Calculated properties

DFT-r2SCAN gives monoclinic WAl3 (C2/m) a density of states at the Fermi level of 0.038 per eV per atom.

DFT-r2SCAN gives monoclinic Li2CrZr2S6 (C2/m) a density of states at the Fermi level of 0.26 per eV per atom.

DFT-r2SCAN predicts that ScRh2Si (Cmcm) has a density of states at the Fermi level of 0.43 per eV per atom.

DFT-r2SCAN predicts that orthorhombic CaPdGa (Pbcm) has a density of states at the Fermi level of 0.35 per eV per atom.

DFT-r2SCAN gives La2PdZn7 (P-4m2) a density of states at the Fermi level of 0.62 per eV per atom.

r2SCAN+rVV10 predicts that InBi2 (P21/m) has a density of states at the Fermi level of 0.33 per eV per atom.

r2SCAN+rVV10 predicts that tetragonal Ba2Pd4AgBi3 (P-4m2) has a density of states at the Fermi level of 0.48 per eV per atom.

DFT-r2SCAN predicts that tetragonal Ca2Rh4ZnGe3 (P-4m2) has a density of states at the Fermi level of 0.38 per eV per atom.

DFT-r2SCAN gives tetragonal Ir2AgGa2 (P4/mbm) a density of states at the Fermi level of 0.39 per eV per atom.

r2SCAN+U+rVV10 gives monoclinic Cu2InCl6 (C2/c) a density of states at the Fermi level of 0.099 per eV per atom.

DFT-r2SCAN gives tetragonal YCo4Sn4Ge2 (I-42m) a density of states at the Fermi level of 0.41 per eV per atom.

DFT-r2SCAN predicts that ScZrCr4 (I-4m2) has a density of states at the Fermi level of 1.08 per eV per atom.

DFT-r2SCAN gives Y3AlSi3 (Cmcm) a density of states at the Fermi level of 0.46 per eV per atom.

DFT-r2SCAN gives tetragonal GdMg (P4/mmm) a density of states at the Fermi level of 0.72 per eV per atom.

DFT-r2SCAN predicts that orthorhombic Mg14ZrGa (Amm2) has a density of states at the Fermi level of 0.46 per eV per atom.

DFT-r2SCAN gives monoclinic La7CoAu2 (C2/c) a density of states at the Fermi level of 1.00 per eV per atom.

DFT-r2SCAN gives orthorhombic Ca3Au3Ga2 (Cmcm) a density of states at the Fermi level of 0.50 per eV per atom.

DFT-r2SCAN predicts that monoclinic Sr2Ag2Zn (C2/m) has a density of states at the Fermi level of 0.46 per eV per atom.

DFT-r2SCAN gives ScNbRh6 (P-6m2) a density of states at the Fermi level of 0.65 per eV per atom.

r2SCAN+rVV10 gives trigonal HgBiAs (P3m1) a density of states at the Fermi level of 0.27 per eV per atom.

r2SCAN+rVV10 predicts that orthorhombic Ba2AlBiSb (Pmmn) has a density of states at the Fermi level of 0.30 per eV per atom.

DFT-r2SCAN gives trigonal CaGaSn (P3m1) a density of states at the Fermi level of 0.34 per eV per atom.

DFT-r2SCAN gives orthorhombic LaNi2Al3 (Cmcm) a density of states at the Fermi level of 0.42 per eV per atom.

DFT-r2SCAN predicts that hexagonal HfRhAl (P-62m) has a density of states at the Fermi level of 0.52 per eV per atom.